When ZnMn2SnO6 (R3) (spin-polarized, FM) is calculated with r2SCAN meta-GGA, the enthalpy of formation is -1.87 eV atom⁻¹.